* monoclinic Cu2Ni7La3 (C2/m), substitutional Ag impurity at the Ni site (6-fold site), site fraction 1/21: PBEsol energy of substitution 0.67 eV
* rhombohedral Ni7Mo6 (10-11) (R-3m), 12.1 Å slab: HSE06 vacuum work function 4.40 eV
* rhombohedral Mo2Ta3 (R-3m), neutral missing Ta atom (next to 6 Mo and 8 Ta), simulation box of 35 atoms: HSE06 near-Fermi-level density of states (DOS, window half-width ≈ 0.4 eV) 0.687 states/eV per atom
* orthorhombic Ga4Pd3IrCa2 (C222), substitutional Al impurity at the Ga site (site 1 of 3), site fraction 1/12: HSE06 energy of substitution -0.18 eV
* monoclinic Ni3CoFe (Cm): r²SCAN+rVV10 near-Fermi-level density of states (DOS, window half-width ≈ 0.4 eV) 0.799 states/eV per atom, DOS spin polarization near E_F -65.90 %, largest single-site spin moment (m_max) 3.050 μB, mixing energy relative to Fe2Ni3 and Co2Ni3 in the C2/m structure -15.62 meV/atom
* tetragonal VZrSb (I4/mmm): BLYP near-Fermi-level density of states (DOS, window half-width ≈ 0.2 eV) 0.640 states/eV per atom
* trigonal MnFe2 (P-3m1): PET-OMat-S (machine-learned potential) K_0 187 GPa
* CuSbSe (Pmn21), (100) surface, 9.6 Å film: PBEsol γ_surf 0.55 J m-2
* AuSbTe2 (Cmmm), neutral Te-on-Sb antisite, 32-atom cell: rev-vdW-DF2 near-Fermi-level density of states (DOS, window half-width ≈ 0.4 eV) 0.511 states/eV per atom
* monoclinic SnAu2Cu3 (C2): vdW-DF3-opt2 ΔE_f 0.00 eV atom⁻¹
* orthorhombic Al4PtCoRu2 (Cmmm), neutral Al-on-Ru antisite defect, simulation box of 32 atoms: r2SCAN near-Fermi-level density of states (DOS, window half-width ≈ 0.4 eV) 0.276 states/eV per atom, DOS spin polarization near E_F 9.64 %, net spin magnetic moment per cell 2.686 μB, largest single-site spin moment (m_max) 1.074 μB
* tetragonal ZrCuP2 (100) (P4/nmm), 3.6 Å slab: HSE06 (remark: doubtful: it includes the strain energy of another functional's geometry) γ_surf 1.39 J m-2
* monoclinic CdBa2B2O6 (100) (C2/m), 12.7 Å slab: r²SCAN+D3(BJ)+SOC calculated min. direct gap 3.196 eV
* trigonal SrZnO2 (strontium zinc oxide) (P3121), substitutional P impurity at the O site, site fraction 1/18: PBEsol (remark: doubtful: this method may have relaxed the cell to another structure than the given one) largest single-site spin moment (m_max) 0.322 μB
* monoclinic AuFeSb4 (001) (P21/c), 12.9 Å slab: PBEsol average nearest-neighbor distance 2.531 Å, z_max − z_min of the slab's atomic positions 10.59 Å, minimum nearest-neighbour distance 2.400 Å
* monoclinic ZrCu2S3 (P21/m), sheet, 1 monolayer: HISS calculated min. direct gap 1.958 eV